In the lab, RuO2 (P42/mnm) shows a cohesive energy of 5.02 eV per atom (heats of formation). In the lab, RuO2 (rutile, P42/mnm) shows a density of 6.97 g/cm³. r²SCAN predicts that RuO2 [Pa-3] has a density of 7.76 g/cm³, an energy above competing phases of 74 meV/atom, a cohesive energy of 5.11 eV/atom and a states at Fermi level of 0.41 per eV per atom.

r2SCAN+U, with faces that a learned potential relaxed and DFT didn't gives Ba$_2$NiO$_6$Pt [P$\bar{3}$m1] a formation energy of a 5 nm particle, from slabs that a learned potential relaxed and DFT didn't of -1.721 eV per atom.

r2SCAN+rVV10 gives CuLi$_4$Mg$_2$Rb$_5$S$_9$TeZn$_3$ [P1] a net magnetic moment of 0.00 μB/atom.

r2SCAN+rVV10 gives the (114) surface of SnTe3 [P4/mmm] a work function of 4.70 eV.

r²SCAN gives O$_{35}$Pb$_4$Sr$_{11}$Ti$_{10}$ [I4] a volume of 13.0 Å³/atom.

r²SCAN gives Ir$_3$O$_{10}$Ti$_2$ [Cmmm] a shear modulus of 107 GPa and a Young's modulus of 283 GPa.

r²SCAN predicts that MnS$_6$Ta$_3$ [P6$_3$22] has a largest atomic moment of 4.15 μB, a magnetisation of 0.28 T, a size of the spin polarisation at Fermi level of 42 % and a lead of parallel spins over the best other order of 18 meV per magnetic atom.

r2SCAN+rVV10 predicts that BaPbTe$_2$ [R$\bar{3}$m] has a density of 6.44 g/cm³, an energy above competing phases of 33 meV/atom and a cohesive energy of 3.85 eV/atom.

derived from HSE06, and from the study of doping limits (r2SCAN+rVV10, against HSE06's band edges) gives Al$_2$HgSe$_3$Te [P1] a span between the two doping limits of 1.20 eV.

r²SCAN gives F$_3$H$_2$NZn$_2$ [P2$_1$/m] a shear modulus of 16 GPa and a Young's modulus of 43 GPa.

r²SCAN predicts that BiO$_3$Sb [Imma] has a volume of 17.9 Å³/atom.

r²SCAN gives Ga$_7$Ge$_3$N$_{13}$Zn$_3$ [P6$_3$] an electronic permittivity by r2SCAN of 5.61.